DFT results

optB88-vdW//r2SCAN+rVV10 run on bare C54-phase TiSi2(001), MoO2Cl2 adsorbed on a full inhibitor layer of aniline (bound by aniline → C6H6N* + H*; 4.5 per nm²), lateral cell area: 1.57 nm² (remark: not checked against measurements; it binds more strongly between the inhibitors; the slab has a lower form) finished: energy change on adsorption of the intact molecule (negative if bound) = -0.46 eV